## Ag₃Cu (P4/nmm), (100)-oriented surface, thickness t = 8.5 Å
DFT (r2SCAN) results
specific surface energy: 1.19 J m⁻²

## LiTaNb₂O₈ (P1̄)
r2SCAN+rVV10 results
heat of formation: -2.96 eV atom⁻¹

## MgPd₅Ga (P4/mmm), neutral palladium-on-magnesium antisite (PdMg), 28 atoms per supercell
hybrid DFT (HSE06) results
density of electronic states g(E) within roughly 0.4 eV on either side of the Fermi level: 0.328 states/eV per atom

## NbSnPtS₆ (P3m1), neutral tin interstitial (Snᵢ), relative to the pure elements, supercell of 36 atoms
rev-vdW-DF2 results
remark: doubtful: it includes the strain energy of another functional's geometry
formation energy: 0.65 eV

## TmFe₂Si₂ (I4/mmm)
DFT (PBEsol) results
heat of formation: -0.66 eV atom⁻¹

## ordered Sr₄As₀.₅P₂.₅ (I4̄), neutral vacancy on the phosphorus sublattice (VP) (site 2 of 2), 28 atoms per supercell
DFT (r2SCAN) results
average outward relaxation of the first-neighbor shell around the defect: 0.213 Å
largest host-atom relaxation distance: 0.271 Å

## ordered Mg₀.₅Zn₀.₅S (Pnma), (010)-oriented surface, thickness t = 3.7 Å
hybrid DFT (HSE06) results
remark: doubtful: the cells may differ in a second way, such as a distortion that only some of them made, so their differences needn't come from the stated change
z_max − z_min of the slab's atomic positions: 4.087 Å

## ZrGe3 (Cmcm), (001) surface, 5.7 Å film
DFT (PBEsol) results
specific surface energy: 1.28 J m⁻²

## Nb2VC2 (C2/m), (001) surface, 16.5 Å film
optB88-vdW results
density of electronic states g(E) within roughly 0.2 eV on either side of the Fermi level: 0.601 states/eV per atom

## ZnGa2SnN4 (I-4), neutral Sn-on-Zn antisite, 40-atom cell
r2SCAN+D3(BJ) results
computed largest gap near EF: 0.936 eV
computed energy separation between the highest filled and lowest empty states: 0.063 eV

## L12 titanium trialuminide (Pm3̄m), (111)-oriented surface, thickness t = 4.6 Å
MS-PBEl results
density of electronic states g(E) within roughly 0.2 eV on either side of the Fermi level: 0.556 states/eV per atom

## BeHgPb₂S₄ (P4̄2m)
DFT (r2SCAN) results
remark: doubtful: the cell and its end members may not have kept one structure
excess enthalpy over a mechanical mixture of P4̄3m BeHg₃S₄ and P4̄3m BePb₃S₄: 12.73 meV atom⁻¹